Relaxed structures from a DFT study of Na on Ca's site next to Y on Ca's site in CaF2 (Fm-3m)

They can include metastable forms and reference structures, such as a clean host or a free molecule. Learned potentials proposed many of the starting structures, and made any amorphous part.

A periodic cell (Ca78F160NaY, charge +1, net moment 1 μB), relaxed in r2SCAN:
240
Lattice="10.8766 10.8766 5.4383 5.4383 -10.8766 -10.8766 -10.8766 10.8766 -5.4383" pbc="T T T"
F -4.096 -1.008 -14.965
F -4.096 1.009 -14.966
Ca -5.515 2.704 -13.553
Ca -2.588 0.001 -13.462
F -4.054 1.369 -12.262
F 1.362 -4.097 -12.238
F -1.313 -1.373 -12.186
F 1.373 -1.364 -12.235
F -1.313 1.376 -12.187
F 1.373 1.366 -12.235
F -6.817 4.073 -12.229
F -4.1 4.074 -12.239
F -1.363 4.074 -12.24
F 1.362 4.099 -12.238
F 1.355 6.831 -12.237
Ca 2.73 -2.723 -10.878
Ca -2.717 2.734 -10.861
Ca 2.73 2.726 -10.878
Ca -5.445 5.441 -10.876
Ca 0.001 5.443 -10.874
Ca 0.042 0.001 -10.841
Ca 2.73 8.15 -10.849
F 1.334 9.518 -9.557
F 6.796 -7.028 -9.516
F 4.083 -6.768 -9.502
F 6.798 -4.163 -9.519
F 1.359 -4.078 -9.519
F 4.084 -4.072 -9.52
F -1.355 -1.358 -9.497
F 1.377 -1.363 -9.512
F 4.094 -1.359 -9.519
F 6.812 -1.38 -9.518
F -4.076 1.36 -9.519
F -1.355 1.36 -9.497
F 1.377 1.366 -9.512
F 4.094 1.361 -9.519
F 6.812 1.382 -9.518
F -4.08 4.082 -9.518
F -1.358 4.085 -9.518
F 1.359 4.08 -9.519
F 4.084 4.075 -9.52
F 6.798 4.164 -9.519
F -6.799 6.798 -9.522
F -4.08 6.8 -9.523
F -1.359 6.803 -9.525
F 1.363 6.798 -9.516
F 4.083 6.77 -9.502
F 6.796 7.029 -9.516
F -1.379 9.518 -9.518
F 4.049 9.465 -9.504
Ca 8.151 -5.478 -8.157
Ca 2.711 -5.426 -8.153
Ca 0.007 -2.723 -8.16
Ca 5.441 -2.729 -8.158
Ca 10.84 -2.748 -8.16
Ca -2.717 0.001 -8.154
Ca 2.742 0.001 -8.16
Ca 8.154 0.001 -8.16
Ca 0.007 2.726 -8.16
Ca 5.441 2.731 -8.158
Ca 10.84 2.751 -8.16
Ca 2.711 5.429 -8.153
Ca -2.72 5.451 -8.163
Ca 8.151 5.481 -8.157
Ca -5.435 8.166 -8.171
Ca -0.004 8.159 -8.158
Ca 2.734 10.878 -8.198
Ca 5.362 8.176 -8.115
F 12.242 -1.308 -6.853
F 12.242 1.311 -6.853
F 1.355 -4.073 -6.793
F 4.077 -4.081 -6.799
F 6.799 -4.087 -6.806
F 9.507 -4.094 -6.807
F 1.366 -1.357 -6.809
F 4.085 -1.364 -6.798
F 6.802 -1.359 -6.803
F 9.524 -1.365 -6.802
F -1.359 1.366 -6.783
F 1.366 1.36 -6.809
F 4.085 1.367 -6.798
F 6.802 1.361 -6.803
F 9.524 1.368 -6.802
F 12.232 4.048 -6.799
F -4.08 4.083 -6.805
F -1.362 4.084 -6.803
F 1.355 4.076 -6.793
F 4.077 4.083 -6.799
F 6.799 4.09 -6.806
F 9.507 4.097 -6.807
F -6.793 6.805 -6.815
F -4.082 6.801 -6.801
F -1.363 6.799 -6.8
F 1.351 6.797 -6.798
F 4.06 6.806 -6.791
F 6.777 6.806 -6.8
F 9.513 6.805 -6.801
F -9.507 9.465 -6.822
F -6.778 9.531 -6.798
F -4.079 9.518 -6.794
F -1.362 9.517 -6.802
F 1.363 9.519 -6.821
F 4.075 9.532 -6.775
F 6.823 9.511 -6.823
F -1.362 12.239 -6.802
F 1.363 12.236 -6.821
F 4.075 12.223 -6.775
Ca 0.025 0.001 -5.477
Ca -2.72 2.746 -5.47
Ca -8.118 8.175 -5.511
Ca -0.003 10.878 -5.452
Ca 2.719 -2.717 -5.437
Ca 8.146 -2.723 -5.442
Ca 5.428 0.001 -5.435
Ca 10.832 0.001 -5.417
Ca 2.719 2.72 -5.437
Ca 8.146 2.726 -5.442
Ca 13.607 2.73 -5.411
Ca -5.439 5.442 -5.447
Ca -0.001 5.441 -5.439
Ca 5.432 5.438 -5.438
Ca 10.878 5.436 -5.436
Ca 8.159 8.145 -5.423
Ca -2.72 8.156 -5.44
Ca 2.701 8.166 -5.434
Ca -5.434 10.878 -5.433
Ca 5.438 10.878 -5.431
Ca -2.72 13.6 -5.44
Ca 2.701 13.59 -5.434
F 1.32 -1.359 -4.098
F 4.054 -1.356 -4.073
F 6.787 -1.358 -4.084
F -1.414 1.31 -4.067
F 1.32 1.362 -4.098
F 4.054 1.359 -4.073
F 6.787 1.36 -4.084
F 9.498 1.362 -4.08
F 12.211 1.361 -4.119
F 14.926 1.414 -4.066
F -1.361 4.048 -4.08
F -4.087 4.052 -4.087
F 1.359 4.082 -4.073
F 4.078 4.082 -4.083
F 6.796 4.079 -4.085
F 9.518 4.077 -4.086
F 12.24 4.081 -4.077
F -6.801 6.802 -4.099
F -4.078 6.782 -4.078
F -1.365 6.783 -4.077
F 1.354 6.801 -4.079
F 4.076 6.805 -4.082
F 6.797 6.797 -4.079
F 9.519 6.794 -4.08
F -4.094 9.513 -4.076
F -1.367 9.515 -4.083
F 1.35 9.52 -4.085
F 4.078 9.52 -4.075
F 6.801 9.519 -4.08
F -4.094 12.243 -4.076
F -1.367 12.241 -4.083
F 1.35 12.236 -4.085
F 4.078 12.236 -4.075
F -4.078 14.974 -4.078
F -1.365 14.973 -4.077
F 1.354 14.955 -4.079
F 4.076 14.951 -4.082
F -6.831 9.509 -4.05
F -6.832 12.247 -4.049
Ca 2.677 0.001 -2.699
Ca 8.146 0.001 -2.714
Ca 0.026 2.73 -2.705
Ca 5.442 2.714 -2.733
Ca 10.872 2.72 -2.72
Ca -2.717 5.424 -2.72
Ca 8.157 5.429 -2.725
Ca 2.72 5.451 -2.729
Ca -5.422 8.142 -2.717
Ca -0.006 8.157 -2.721
Ca 5.431 8.155 -2.726
Ca -2.715 10.878 -2.72
Ca 2.707 10.878 -2.726
Ca -5.422 13.614 -2.717
Ca -0.006 13.599 -2.72
Ca 5.431 13.601 -2.727
Ca -2.717 16.332 -2.72
Ca 2.72 16.305 -2.729
F -1.469 1.358 -1.465
F 4.099 1.348 -1.36
F 1.369 1.414 -1.383
F 6.798 1.361 -1.355
F -1.353 4.062 -1.351
F 1.373 4.11 -1.353
F 4.084 4.075 -1.376
F 6.795 4.078 -1.363
F 9.514 4.08 -1.361
F 12.228 4.082 -1.359
F -1.359 6.78 -1.361
F 1.354 6.805 -1.358
F 4.079 6.797 -1.361
F 6.797 6.797 -1.367
F 9.514 6.796 -1.365
F -1.354 9.515 -1.361
F 1.361 9.517 -1.361
F 4.072 9.515 -1.362
F -1.354 12.24 -1.361
F 1.361 12.239 -1.361
F 4.072 12.241 -1.362
F -1.359 14.976 -1.361
F 1.354 14.951 -1.358
F 4.08 14.959 -1.361
F 1.373 17.646 -1.353
F -1.353 17.694 -1.351
F 6.792 9.517 -1.344
F 9.518 9.514 -1.345
F 6.792 12.239 -1.344
Ca 2.759 2.705 -0.073
Ca -0.006 5.423 -0.004
Ca 5.437 5.437 -0.009
Ca 10.876 5.439 0
Ca 2.712 8.144 -0.007
Ca 8.157 8.133 -0.032
Ca 0.005 10.878 -0.004
Ca 5.403 10.878 -0.033
Ca 2.712 13.612 -0.007
Ca -0.005 16.333 -0.004
F 4.075 4.077 1.34
F 4.067 6.788 1.36
F 6.789 6.827 1.352
F 9.515 6.831 1.358
F 12.236 6.798 1.365
F 4.098 9.514 1.352
F 6.829 9.56 1.39
F 9.462 9.569 1.371
F 4.098 12.242 1.352
F 6.829 12.196 1.39
F 4.067 14.968 1.36
Ca 10.903 8.149 2.734
Y 8.15 10.878 2.715
F 9.407 9.521 3.973
Na 10.736 10.878 5.302

A periodic cell (Ca78F160NaY), relaxed in r2SCAN:
240
Lattice="10.8766 10.8766 5.4383 5.4383 -10.8766 -10.8766 -10.8766 10.8766 -5.4383" pbc="T T T"
F -4.095 1.354 -14.953
Ca -2.709 -0.004 -13.591
Ca -5.403 2.719 -13.568
F -6.769 4.081 -12.274
F 1.357 -4.11 -12.239
F -1.357 -1.36 -12.235
F 1.361 -1.375 -12.233
F -4.06 1.361 -12.232
F -1.351 1.359 -12.233
F 1.363 1.357 -12.232
F -4.06 4.078 -12.232
F -1.351 4.08 -12.233
F 1.363 4.082 -12.232
F 1.36 6.814 -12.233
Ca 2.715 -2.731 -10.874
Ca 0.007 0 -10.875
Ca -2.705 2.719 -10.869
Ca 2.725 2.719 -10.872
Ca -5.44 5.438 -10.877
Ca 0.007 5.439 -10.875
Ca 2.715 8.169 -10.874
F 4.061 -6.849 -9.566
F 6.782 -6.792 -9.515
F 1.353 -4.084 -9.514
F 4.079 -4.109 -9.516
F 6.801 -4.076 -9.519
F 1.366 -1.362 -9.517
F 4.079 -1.375 -9.518
F 6.799 -1.362 -9.518
F -1.36 -1.344 -9.518
F -4.077 1.361 -9.517
F -1.354 1.363 -9.509
F 1.364 1.359 -9.512
F 4.085 1.356 -9.508
F 6.801 1.359 -9.517
F -4.076 4.078 -9.517
F -1.353 4.076 -9.509
F 1.364 4.08 -9.512
F 4.085 4.082 -9.508
F 6.801 4.08 -9.517
F -6.795 6.801 -9.519
F -4.078 6.794 -9.518
F -1.359 6.783 -9.518
F 1.366 6.8 -9.517
F 4.079 6.814 -9.518
F 6.799 6.801 -9.518
F -1.359 9.487 -9.517
F 1.353 9.522 -9.514
F 4.079 9.548 -9.516
F 6.8 9.515 -9.519
Ca 8.168 -5.434 -8.152
Ca -0.004 -2.708 -8.154
Ca 5.437 -2.72 -8.152
Ca -2.72 0.003 -8.157
Ca 2.726 0 -8.156
Ca 8.157 0.001 -8.158
Ca 0.006 2.719 -8.153
Ca -2.72 5.436 -8.157
Ca 2.726 5.439 -8.156
Ca 8.157 5.438 -8.158
Ca -0.004 8.147 -8.154
Ca -5.433 8.165 -8.161
Ca 5.437 8.159 -8.152
Ca 2.689 -5.434 -8.126
Ca 5.454 2.719 -8.149
Ca 2.689 10.872 -8.126
F 4.076 -4.078 -6.797
F 6.797 -4.082 -6.801
F 9.52 -4.078 -6.797
F 1.358 -4.048 -6.801
F 4.082 -1.359 -6.797
F 6.798 -1.363 -6.801
F 9.514 -1.361 -6.797
F 1.361 -1.345 -6.796
F 12.234 -1.328 -6.801
F -1.36 1.365 -6.784
F 1.364 1.362 -6.795
F 4.088 1.36 -6.795
F 6.818 1.359 -6.794
F 9.551 1.358 -6.831
F 12.28 1.411 -6.786
F 12.28 4.028 -6.786
F -4.08 4.075 -6.795
F -1.36 4.073 -6.784
F 1.364 4.077 -6.795
F 4.088 4.078 -6.795
F 6.818 4.08 -6.794
F 9.551 4.08 -6.831
F -6.799 6.798 -6.803
F -4.079 6.797 -6.802
F -1.361 6.783 -6.796
F 1.361 6.783 -6.795
F 4.082 6.798 -6.797
F 6.798 6.802 -6.801
F 9.513 6.8 -6.797
F -9.518 9.514 -6.798
F -6.801 9.517 -6.799
F -4.081 9.52 -6.797
F -1.356 9.491 -6.805
F 1.358 9.486 -6.8
F 4.076 9.517 -6.797
F 6.797 9.521 -6.801
F 1.397 12.189 -6.784
F 4.108 12.234 -6.836
F -1.416 12.191 -6.747
Ca -5.444 5.443 -5.455
Ca -0.009 10.905 -5.465
Ca -2.703 13.596 -5.459
Ca 2.683 13.596 -5.479
Ca 2.717 -2.717 -5.437
Ca 8.155 -2.721 -5.433
Ca 0.003 -0.001 -5.442
Ca 5.449 0.005 -5.433
Ca 10.842 -0.004 -5.412
Ca -2.723 2.719 -5.44
Ca 2.729 2.719 -5.443
Ca 8.193 2.719 -5.406
Y 13.571 2.719 -5.419
Ca 0.003 5.44 -5.442
Ca 5.449 5.434 -5.433
Ca 10.842 5.443 -5.412
Ca -8.152 8.15 -5.442
Ca -2.718 8.171 -5.449
Ca 2.717 8.155 -5.437
Ca 8.155 8.16 -5.433
Ca -10.855 10.85 -5.436
Ca -5.437 10.881 -5.441
Ca 5.437 10.877 -5.439
F 12.326 1.359 -4.174
F 12.326 4.079 -4.173
F 1.355 -1.356 -4.076
F 4.077 -1.357 -4.078
F 6.8 -1.359 -4.081
F 9.497 1.312 -4.122
F -1.361 1.359 -4.053
F 1.356 1.363 -4.079
F 4.068 1.358 -4.078
F 6.783 1.365 -4.076
F 14.937 1.411 -4.127
F -4.082 4.083 -4.07
F -1.361 4.08 -4.053
F 1.356 4.076 -4.079
F 4.068 4.081 -4.078
F 6.782 4.074 -4.076
F 9.496 4.127 -4.122
F -6.795 6.795 -4.081
F -4.08 6.799 -4.085
F -1.362 6.799 -4.082
F 1.355 6.794 -4.076
F 4.077 6.795 -4.078
F 6.8 6.798 -4.081
F 9.517 6.829 -4.079
F -6.8 9.514 -4.078
F -4.083 9.514 -4.076
F -1.363 9.517 -4.081
F 1.359 9.517 -4.084
F 4.082 9.514 -4.081
F 6.798 9.521 -4.08
F -6.81 12.238 -4.078
F -4.086 12.232 -4.076
F 1.355 12.241 -4.071
F 4.075 12.237 -4.104
F -4.086 14.96 -4.076
F -1.362 14.955 -4.05
F 1.355 14.951 -4.071
F 4.075 14.955 -4.104
F -1.362 12.238 -4.05
Ca 2.721 -0.004 -2.722
Ca 8.178 0.028 -2.715
Ca 0.019 2.72 -2.742
Ca 5.431 2.719 -2.718
Na 10.819 2.719 -2.667
Ca 2.721 5.443 -2.722
Ca 8.178 5.411 -2.715
Ca -2.726 5.465 -2.747
Ca -5.441 8.157 -2.719
Ca 0.001 8.17 -2.73
Ca 5.444 8.151 -2.723
Ca -2.717 10.878 -2.722
Ca 2.713 10.881 -2.736
Ca -5.43 13.596 -2.722
Ca -0.005 13.596 -2.719
Ca 5.428 13.596 -2.736
Ca -2.717 16.314 -2.722
Ca 2.713 16.311 -2.736
F 1.323 1.358 -1.362
F 4.046 1.36 -1.356
F 6.759 1.362 -1.361
F 1.323 4.081 -1.362
F 4.046 4.079 -1.356
F 6.759 4.077 -1.361
F -1.357 6.771 -1.366
F 1.359 6.802 -1.359
F 4.076 6.799 -1.36
F 6.796 6.796 -1.359
F 9.52 6.825 -1.367
F -1.361 9.501 -1.357
F 1.359 9.517 -1.363
F 4.078 9.518 -1.365
F 6.798 9.518 -1.363
F 9.515 9.532 -1.358
F 1.358 12.233 -1.357
F 4.078 12.236 -1.377
F 6.796 12.24 -1.357
F 1.358 14.96 -1.357
F 4.078 14.956 -1.377
F -1.362 17.691 -1.357
F 1.359 17.675 -1.363
F -1.408 1.402 -1.318
F -1.408 4.036 -1.318
F 9.46 4.125 -1.309
F 12.274 4.126 -1.345
F -1.36 12.231 -1.344
F -1.36 14.962 -1.344
Ca 2.712 2.719 0.001
Ca 5.44 5.435 -0.003
Ca 10.868 5.41 -0.027
Ca 0.022 5.465 0.003
Ca 8.158 8.145 -0.011
Ca 2.724 8.165 -0.004
Ca 0 10.874 0
Ca 5.432 10.873 -0.016
Ca 2.71 13.596 -0.017
Ca 0 16.318 0
F 4.075 12.236 1.336
F 4.075 14.956 1.336
F 4.066 4.077 1.361
F 4.077 6.801 1.36
F 6.793 6.802 1.362
F 9.514 6.798 1.357
F 12.236 6.799 1.354
F 4.082 9.521 1.357
F 6.797 9.517 1.353
F 9.515 9.517 1.356
F 6.795 12.232 1.368
Ca 10.878 8.145 2.708
Ca 5.436 8.159 2.719
Ca 8.151 10.851 2.691
Ca 5.408 13.596 2.678
F 9.519 9.545 4.072
